Computed values

MnNiZn6 (I4/mmm), at 6 GPa by DFT-r2SCAN -> density of states within about 0.4 eV of the Fermi energy 0.321 states/eV per atom, highest spin moment of any atom 3.236 Bohr magnetons
ordered Sn$_{0.5625}$Si$_{0.4375}$ (P3m1, no. 156), +1.5% equibiaxial strain in (0001), other strain components zero by DFT-r2SCAN -> density of states within about 0.4 eV of the Fermi energy 0.132 states/eV per atom, total energy per atom referenced to zero strain 4.992 meV per atom, direction-averaged in-plane stress σ$_{ip}$ (positive for tension) 1.841 GPa
Ag$_{2}$Au$_{2}$Ti$_{7}$Zr (I4mm, no. 107), +1.5% biaxial strain parallel to (001) by LAK -> density of states within about 0.4 eV of the Fermi energy 0.599 states/eV per atom
Ru7Si2O12 (C2/c) by LAK -> density of states within about 0.4 eV of the Fermi energy 0.398 states/eV per atom